Computed values

Ir2Zr in I41/amd, #141, (001) face, d_slab = 12.3 Å by HSE (remark: doubtful: it includes the strain energy of another functional's geometry) => surface energy 2.7 J/m2